Calculations on LaOSe (space group I4_1/acd, #142) with DFT (r2SCAN) yield a crystallographic density D_x of 6.16 g/cm3, an energy above the lowest-energy combination of other phases of 29 meV/atom and a cohesive energy of 5.94 eV atom⁻¹.

Calculations on RhIr2 (space group Pnma, #62) with hybrid DFT (HSE06) yield a crystallographic density D_x of 19.50 g/cm3 and an energy above the lowest-energy combination of other phases of 113 meV/atom.

With DFT (r2SCAN), we obtain for Na3NdAs (space group P4/nmm, #129) a crystallographic density D_x of 2.75 g/cm3, an energy above the lowest-energy combination of other phases of 86 meV/atom and a DOS at E_F of 0.42 per eV per atom.

With DFT (r2SCAN), we obtain for LaScGe (space group P4/nmm, #129) a crystallographic density D_x of 5.47 g/cm3, an energy above the lowest-energy combination of other phases of 9 meV/atom, a cohesive energy of 4.77 eV atom⁻¹ and a DOS at E_F of 0.59 per eV per atom.